First-principles data

acetylacetone (enol) adsorbed on bare monoclinic HfO2(-111) (0.76 intact molecules per nm²) was studied in r2SCAN+rVV10 (remark: at best metastable, as a reacted form is lower in r2SCAN+rVV10), where its shortest bond from adsorbate C to surface Hf equals 2.72 Å, its shortest bond from adsorbate O to surface Hf equals 2.23 Å and its shortest bond from adsorbate C to surface O equals 1.40 Å.